compound, functional, remark, result
adsorbed atomic I on Si-terminated CoSi2(111), rev-vdW-DF2, -, minimum adsorbate–surface I–Co distance 2.67 angstrom; minimum adsorbate–surface I–Si distance 2.74 angstrom
AlClI3 adsorbate on the Al/Co-terminated CoAl(110) facet, rev-vdW-DF2, "some starts fell apart, so it may be short-lived", minimum adsorbate–surface I–Co distance 2.61 angstrom; minimum adsorbate–surface I–Al distance 3.04 angstrom; Al-Cl bond length of the adsorbed species 2.11 angstrom; maximum Al-I bond length within the adsorbate 2.72 angstrom
SiH2I2 adsorbed on Co/Si-terminated CoSi(100), rev-vdW-DF2, "an adsorbate has partly split; some starts fell apart, so it may be short-lived", minimum adsorbate–surface I–Co distance 2.60 angstrom; minimum adsorbate–surface Si–Co distance 2.16 angstrom; shortest Si(adsorbate)–Si(surface) bond length 2.64 angstrom; minimum adsorbate–surface H–Co distance 1.52 angstrom; minimum adsorbate–surface I–Si distance 3.00 angstrom; maximum I-Si bond length within the adsorbate 3.06 angstrom